| Formula | Space group | Case | Theory | Remark | Result |
|---|---|---|---|---|---|
| Sc3VRu4 | P4/mmm | (110) surface, 6.6 Å film | r²SCAN+SOC | doubtful: it includes the strain energy of another functional's geometry | surface energy 2.24 J/m^2 |
| LaYBi(1 0 0) | P4/nmm | 4.6 Å thick film | r²SCAN+SOC | - | density of states within about 0.2 eV of the Fermi energy 1.391 states/eV per atom |
| VPd₅ | Cmmm | - | hybrid DFT (HSE06) | - | density of states within about 0.2 eV of the Fermi energy 0.508 states/eV per atom; spin polarisation in the vicinity of the Fermi level 25.24 %; maximum spin magnetic moment on a single atom 1.954 μB |
| kesterite-type Cu₂ZnSnS₄ | - | - | GW (G₀W₀@r²SCAN) | - | calculated maximum bandgap in the neighbourhood of the Fermi energy 0.605 eV; calculated E_LUMO − E_HOMO 0.605 eV |
| K₂CaSn₂S₄ | C2/m | neutral vacancy on the S sublattice (V_S) (5-fold site), 27-atom supercell | hybrid DFT (HSE06) | doubtful: a label or description may not fit the structure that was computed | mean radial shift ⟨Δr⟩ of the defect's first neighbours (negative if inward) -0.495 Å |
| RbScTe₂(112̄0) | P6₃/mmc | 8.5 Å thick film | hybrid DFT (HSE06) | - | calculated bandgap energy 2.16 eV |
| ordered In₀.₇₅Al₀.₂₅As₀.₅Sb₀.₅ | R3m | In-site Sn (Sn_In) (next to 1 As and 3 Sb), on 1 of 12 sublattice sites | DFT (PBEsol) | doubtful | ΔE_sub 0.46 eV |
| NbVMo₈Si₆ | C2 | neutral Nb-on-Mo antisite defect (Nb_Mo), 32-atom supercell | r²SCAN+SOC | - | density of states within about 0.4 eV of the Fermi energy 0.584 states/eV per atom |
| Zn4Cu3Ag | R-3m | - | DFT (r2SCAN) | - | ρ_calc 8.721 g/cm^3; mean nearest-neighbor separation 2.660 Å; lattice constant a 5.326 Å; c 13.02 Å; Ag–neighbour distance averaged over the 12 closest atoms 2.661 Å; Cu–neighbour distance averaged over the 12 closest atoms 2.661 Å |
| PtAg₂Cu₄ | R3m | - | EAM (force field) | - | min. optical phonon freq. at Γ (imag. as negative) 32.86 1/cm |
| CuTa₂O₆(0 0 1) | P1̄ | 17.8 Å thick film | HSE12s | not the ground state; doubtful: it includes the strain energy of another functional's geometry | surface energy 1.43 J/m^2 |
| Na₄NpO₅ | I4/m | O-site N (N_O) (6-fold site), on 1 of 15 sublattice sites | DFT (PBEsol) | - | lattice constant a 7.626 Å; c 4.515 Å; average nearest-neighbor distance at the 6-coordinate dopant site 2.377 Å; volumetric strain based on volume per atom 0.968 % |